compound & case & theory & remark & result \\
\hline
unsupported monoclinic θ-Al$_{2}$O$_{3}$(010) film (C2/m, 10 cation layers) & 6 adsorbed H$_{2}$O per face per 64 Å² surface unit cell, indices based on a 11.8 × 2.9 × 5.6 Å unit cell & r²SCAN+rVV10 & not checked against measurements & average cation Bader charge in cation layer 1 from the surface (averaged over both surfaces) 2.50 e; average cation Bader charge in cation layer 2 from the surface (averaged over both surfaces) 2.51 e; average cation Bader charge in cation layer 3 from the surface (averaged over both surfaces) 2.50 e; average cation Bader charge in cation layer 4 from the surface (averaged over both surfaces) 2.50 e; average cation Bader charge in cation layer 5 from the surface (averaged over both surfaces) 2.50 e \\
a free-standing (111) film of 5 cation layers cut from cubic (Fm-3m) HfO2 & with 2 × (O replaced by NH) on each face per 44 Å² cell & r²SCAN+rVV10 & not checked against measurements; the film left that phase as it relaxed, and what it became depends on the search & average cation Bader charge in cation layer 1 from the surface (averaged over both surfaces) 2.62 e; average cation Bader charge in cation layer 2 from the surface (averaged over both surfaces) 2.68 e; average cation Bader charge in cation layer 3 from the surface (averaged over both surfaces) 2.68 e \\